We ran r²SCAN on a Ru-on-Ag substitution in monoclinic silver carbonate (1 of 12 replaced) (remark: doubtful: differences from other cells or methods may come from unequal k-meshes, smearings or other settings) and found that its largest spin moment on one atom is 1.903 μB.